DFT results

| compound | symmetry | system | method | result |
|---|---|---|---|---|
| BaAl2Ti2O8 | P-3 | (10-11) surface, 12.3 Å film | rigid-ion Morse (force field) | surface formation energy 1.1 J m⁻² |
| Zr3S3Se2Te | P3m1, No. 156 | Sc substitutional on Zr (next to 6 S), 1 out of 12 | HSE06+D3(BJ) | DOS near EF (about ±0.4 eV) 0.112 states/eV per atom |
| Nb3Mo2Ru(010) | Cmmm, No. 65 | 13.5 Å thick film | r2SCAN+SOC | electron work function 4.3 eV |
| TlCuPSe3 | P2_1/c, No. 14 | In substitutional on Tl, 1 out of 8 | DFT (r2SCAN) | unit-cell parameter a 7.515 Å; unit-cell parameter b 9.393 Å; lattice constant c 11.40 Å; ⟨dNN⟩ at the dopant site 2.932 Å; volumetric strain based on volume per atom -0.221 % |